First-principles data

* regular Al-O bond near the interface of Al2O3 on GaN(0001), 1.6 Å into the amorphous Al2O3 from interface 1, the Ga face, (0001), of GaN against Al2O3, total charge 0, reaction: Al-O + H2O → Al-OH + H-O: r2SCAN+rVV10 + transition-state theory with a kT/h prefactor (remark: one path at one site in one model; the bonds that change differ from those named; a higher saddle may be missing; more than one step, with one saddle converged; not checked against measurements) base-10 logarithm of the zero-point-corrected forward rate in s⁻¹ at 125 °C -0.3, base-10 logarithm of the zero-point-corrected forward rate in s⁻¹ at 400 °C 5.3, log10 k_r (s⁻¹, ZPE-corrected, T = 125 °C) 5.9, log10 k_r (s⁻¹, ZPE-corrected, T = 400 °C) 9.0
* a free-standing (100) film of 5 cation layers cut from α-PbO2-type (Pbcn) TiO2, indexed on a 4.5 × 5.5 × 4.9 Å cell, bare: r2SCAN+rVV10 (remark: not checked against measurements) σ_surf along the 4.88 Å cell vector (tension-positive convention) -5.82 N/m, surface stress σ_s perpendicular to the 4.88 Å cell vector (negative if compressive) -1.26 N/m, shear surface stress along the 4.88 Å cell edge (absolute value) 0.00 N/m
* N2 interstitial in amorphous In-Ga oxide with a cation ratio of In:Ga = 1:2, next to a void, where at charge 0 it settles as molecular N2, one N forming a 2.56 Å bond to In and the other lacking metal bonds, Fermi level at the bottom of the conduction band, N2 gas as the reference state: HSE06 (remark: a learned potential made the glass; not checked against measurements; without dispersion; one site in one model) ΔE_f (charge 0) 1.91 eV
* tantalum mononitride (TaN) (space group P-6m2, #187), WC structure, uniaxial tensile stress along [2-1-10] superimposed on a constant 2 GPa hydrostatic tension, stress and strain measured from the hydrostatically prestressed state: RPBE (remark: not checked against measurements) ideal strength in tension (first peak of the true stress vs. strain curve) 57.9 GPa, engineering tensile strain at peak stress 25 %
* N(CH3)3* dissociation to CH3N(CH2)CH3* + H* at the (111) surface of rhodium: optB88-vdW//rev-vdW-DF2 (remark: the same calculation in rev-vdW-DF2 missed its lab check) activation barrier relative to the adsorbed reactant 0.81 eV, energy of the activated complex relative to the reactant in the gas phase -0.59 eV
* W(NtBu)2(NMe2)2 adsorbed on amorphous Si3N4 with 4.3 NH2 and 4.3 NH per nm², associative (non-dissociative) adsorption at 0.43 nm⁻²: r2SCAN+rVV10 (remark: partly dissociated, with a bond stretched by over 18%; one small patch, and a learned potential made the glass; the surface is metastable, as it has a lower form; a bond of the surface opens) shortest W-N bond length between adsorbate and surface 2.27 angstrom, shortest N-Si bond length between adsorbate and surface 1.83 angstrom, largest Δd(W-N) on adsorption 0.373 angstrom, largest Δd(C-N) on adsorption 0.035 angstrom
* a-SiO2 slab with 4.1 surface OH per nm², reaction O-[C8H11O2Si]* + Ru(EtCp)2 → O-Ru(EtCp)* + [C8H11O2Si]EtCp (Ru(EtCp)2 = bis(ethylcyclopentadienyl)ruthenium) at a full inhibitor layer of trimethoxy(phenyl)silane (bound by SiPh(OMe)3 + H* → SiC8H11O2* + CH4O; 2.1 per nm²), A = 1.45 nm², P = 10 Pa: transition-state theory on ωB97M-V//r2SCAN+rVV10 (remark: not checked against measurements; a higher saddle may lie on the way; from a constrained structure, not a true saddle; one patch of a glass that a learned potential made; the slab has a lower form; with estimated vibrations) log10 of the first-order rate constant for reaction of the adsorbed species, in s⁻¹, at 250 °C -27.3
* isolated neutral Cr–Zr diatomic system, energy: CM frame, scattering: classical, potential: repulsive part, state: lowest found: scalar-relativistic ωB97M-V (remark: not checked against measurements) diffusion cross section at 100 eV 3.60 Å², diffusion cross section at 300 eV 2.35 Å², diffusion cross section at 1000 eV 1.33 Å², diffusion cross section at 3000 eV 0.673 Å²
* amorphous InGaZnO4 (cooled at 270 K/ps), O atom (of a hydroxyl; neighbours In at 2.31 Å (which has 4 O), In at 2.40 Å (6 O), In at 2.46 Å (7 O), In at 2.57 Å (6 O); H at 0.976 Å; 0.98 Å from the defect) at interstitial H (charge -1; as a hydroxyl; nearest metals Zn at 2.3 Å, In at 2.5 Å, In at 2.6 Å, In at 2.7 Å and In at 2.9 Å): r2SCAN (remark: such values missed their lab check; a learned potential made the glass; metals trap two of the electrons, and in HSE06 such forms are almost never as stable as charge +1) ¹⁷O quadrupolar coupling constant C_Q -5.01 MHz, η_Q 0.30
* clean GaN(0001)-2×2 with Ga adatoms, band of the symmetric stretch of H bonded to two Ga (mixed with the antisymmetric stretch of H bonded to two Ga; one mode per cell) at the reacting site after the step H2O(g) → OH* + H* (at an adatom and the nearest rest atom (bare Ga and bare Ga)), cell area 1.0 nm²: r2SCAN+rVV10 (remark: the product may have lower forms) wave number (harmonic) 1053 cm-1, harmonic vibrational frequency upon H-to-D isotopic substitution 745 cm-1
* molybdenum (Mo) (space group Im-3m, #229), Ru-vacancy complex (V_{Mo}–Ru_{Mo}), in the lowest-energy configuration along its migration path: PBEsol (remark: a rival form or path lies close; this method missed its lab check) lowest eigenvalue of the elastic dipole tensor (positive for lattice expansion) -14.1 eV, middle principal value of the elastic dipole tensor P_ij (positive = expands the crystal) -13.2 eV, elastic dipole tensor, max. principal value (> 0 for expansion) -13.2 eV
* first transition state in the aqueous cleavage of the Si-N bond of Si(NH2)3-NHSiH3 (a cluster model of silicon nitride) by NH2OH (by its O), 3 further explicit waters, etchant at 1 mol/L, associative path; at this point: Si-O forms and H transfer: B3LYP-D4/C-PCM interatomic distance r(Si-N) for the bond to the departing group 1.704 angstrom, absolute value of the imaginary frequency 63 cm-1, d(Si–O) of the forming bond 2.686 angstrom, angle between the incoming and leaving groups at the reaction center 76 °
* fluorinated w-ZnO(10-10) (11.9 F/nm²), ligand transfer F* + SnCl4 → Cl* + SnFCl3, which hands Cl to a top Zn atom (originally bonded to 4 F and 1 O), 1.34 nm² surface cell: r2SCAN+rVV10 (remark: the surface is metastable, as it has a lower form) length of the newly formed Cl-Zn bond in the product 2.27 angstrom
* 0.25 ML O(hcp)/Ru(0001)-(2×2), O atom (bonded to 3 Ru of the surface) of adsorbed atomic O, adsorbate coverage of 0.99 per nm²: RPBE ΔSCF on r2SCAN+rVV10 geometries (remark: a bond of the surface opens) O 1s binding energy (referenced to the Fermi level, calibrated to one measured line) 530.18 eV
* 4H-silicon carbide (space group P6_3mc, #186), complex of a C vacancy and a B-for-Si substitution (V_{C}–B_{Si}), 4H polytype, charge -1, C1 symmetry, local vibrational mode: the 2nd highest of 2, mostly of atoms other than the defect's B, in a phonon gap: r2SCAN kinetic energy fraction of the mode localized on a C neighbor at 1.64 Å from the defect B 0.35, kinetic energy fraction of the mode localized on a C neighbor at 1.65 Å from the defect B 0.26, fraction of the mode's kinetic energy localized on the defect's B atom 0.04
* SiH4/Cu(111), clean surface, associative (non-dissociative) adsorption at 1.14 nm⁻²: RPBE shortest H-Cu bond length between adsorbate and surface 1.66 angstrom
* otherwise bare Si(001)-2×1 with one P atom in the nearest like top site that isn't bonded to the site, reaction H* + H* → H2(g) (recombinative desorption) at neighbouring atoms of two dimers in one row (Si-H and Si-H), 2.36 nm² surface cell: RPBE//r2SCAN+rVV10 (remark: not checked against measurements; a bare dimer is flat rather than buckled in some state) reaction energy including product desorption 1.47 eV, ΔE_r to the adsorbed product state, prior to desorption 1.92 eV
* gaseous MoO2(OH), name: hydroxodioxomolybdenum: CCSD(T)//ωB97X-D3(BJ) (remark: not checked against measurements) vertical IP 9.13 eV, adiabatic ionization energy 8.92 eV, EA (vertical) 1.68 eV, adiabatic EA 1.96 eV, vertical detachment energy of the anion 2.00 eV
* gas-phase reaction Ir(MeCp)(C4H6) → Ir(C4H6) + MeCp, C4H6: butadiene: a collision-limit estimate on PBE0-D3(BJ) (remark: not checked against measurements) log10 of the upper limit to the high-pressure-limit rate constant (s⁻¹) at 200 °C -35.6, log10 of the upper limit to the high-pressure-limit rate constant (s⁻¹) at 300 °C -25.7, log10 of the upper limit to the high-pressure-limit rate constant (s⁻¹) at 400 °C -18.7
* amorphous indium-gallium oxide (1:5 In:Ga), 60 Ga atoms, non-defective cell, melt-quench realization 1: r2SCAN with semicore states (remark: such values missed their lab check; a learned potential made the glass) mean absolute ⁷¹Ga quadrupolar coupling constant C_Q over all sites 17.7 MHz, mean absolute value of C_Q (eQV_zz/h) for ⁷¹Ga in the 31 GaO4 units 18.1 MHz, mean absolute value of C_Q (eQV_zz/h) for ⁷¹Ga in the 25 GaO5 units 18.1 MHz, mean absolute value of C_Q (eQV_zz/h) for ⁷¹Ga in the 4 GaO6 units 12.1 MHz
* NiAl(110) slab, Al/Ni-terminated, with adsorbed atomic Cl: RPBE//rev-vdW-DF2 (remark: the same calculation in rev-vdW-DF2 missed its lab check) adsorption energy (negative values indicate binding) -2.77 eV, reaction energy of formation from gaseous HCl and gaseous H2 -0.57 eV
* SiF2/Si(100)-(2×1)-H (one H bonded to each dimer atom), associative (non-dissociative) adsorption at 0.85 nm⁻²: r2SCAN+rVV10 (remark: at best metastable, as a reacted form is lower in r2SCAN+rVV10) substrate deformation energy E_def,sub 0.05 eV, adsorbate strain energy (distortion/interaction analysis) 0.01 eV, ΔE_int of the deformed adsorbate and slab -0.47 eV, non-local dispersion part of the adsorption energy -0.22 eV, ΔZPE_ads 0.03 eV, highest harmonic ν̃ of the adsorbate 841 cm-1
* amorphous Al2O3 with 7.2 OH per nm², C atom (bonded to 3 H and Ga; one of 3 alike) of intact adsorbed GaMe3, coverage 0.90 per nm²: PBEsol ΔSCF on r2SCAN+rVV10 geometries (remark: its lab check passed, but had no case like this; one small patch, and a learned potential made the glass; the surface is metastable, as it has a lower form; a bond of the surface opens) C 1s binding energy (referenced to the vacuum level of the adsorbate-free surface, calibrated to one measured line) 288.23 eV
* Ti at the coincidence interface of Ru(0001) with Ti(0001), 1 solute per 1.01 nm², 16:13 surface unit cell match, twist angle 13.9°, Ti strain 2.2% and 2.2%: PBEsol (remark: not checked against measurements; an idealized interface, with no sites tried inside the Ti) segregation energy at the most stable site, relative to a substitutional site in bulk Ru (negative = favorable segregation) -0.27 eV